At the r2SCAN with HSE06 band edges level, Al at the Ti position in hafnium titanate in No. 2 (remark: further charges may be stable) shows an E(+1/−1) - E_VBM of 1.07 eV and an E_CBM - E(+1/−1) of 3.85 eV.
According to HSE, Ca on La's site next to interstitial H in rhombohedral LaAlO3 in R-3c has an E(+1/0) - E_VBM of 0.18 eV, an E_CBM - E(+1/0) of 5.29 eV, an E(0/−2) - E_VBM of 4.57 eV and an E_CBM - E(0/−2) of 0.89 eV.
According to HSE, a Te vacancy defect in Cu10Te4S13 in No. 8 (site 2a at 0.7 0 0.47) (remark: further charges may be stable) has an E(+1/0) - E_VBM of 0.30 eV and an E_CBM - E(+1/0) of 0.95 eV.
At the DD-RSH-CAM level, Ti at the Al position in wurtzite aluminum antimonide shows an E(0/−1) - E_VBM of 0.73 eV and an E_CBM - E(0/−1) of 0.97 eV.
According to r2SCAN with HSE06 band edges, Ti at the Nb position in KNaLaNbO5 in No. 129 (remark: further charges may be stable) has an E(+1/0) - E_VBM of 0.99 eV.
At the HSE level, Cu on Al's site in CuHg2AlSe4 in I-4 (remark: further charges may be stable) shows an E(−1/−2) - E_VBM of 0.72 eV and an E_CBM - E(−1/−2) of 0.16 eV.
According to DD-RSH-CAM, a Se vacancy defect in BaCuScTe2Se in No. 63 (remark: further charges may be stable) has an E(+2/0) - E_VBM of 0.73 eV and an E_CBM - E(+2/0) of 0.49 eV.
According to HSE, O on Sb's site in InGaAlSb3 in Imm2 (site 2b at 0 0.5 0.59) has an E(+1/−1) - E_VBM of 0.31 eV and an E_CBM - E(+1/−1) of 0.64 eV.
According to r2SCAN with HSE06 band edges, Al at the Mg position in Cu2MgTiS4 in No. 121 (remark: further charges may be stable) has an E(0/−1) - E_VBM of 1.83 eV and an E_CBM - E(0/−1) of 0.12 eV.
According to HSE, W at the Nb position in lanthanum niobate in No. 88 has an E(0/−1) - E_VBM of 5.08 eV and an E_CBM - E(0/−1) of 0.69 eV.
According to DD-RSH-CAM, F at the S position in iridium sesquisulfide in No. 60 (site 4c at 0 0.55 0.25) has an E(+1/0) - E_VBM of 0.81 eV and an E_CBM - E(+1/0) of 0.78 eV.
According to HSE, C at the As position in Hf2RhIrAs2 in No. 6 (site 1b at 0.12 0.5 0.88) (remark: further charges may be stable) has an E(+1/−1) - E_VBM of 0.14 eV and an E_CBM - E(+1/−1) of 0.42 eV.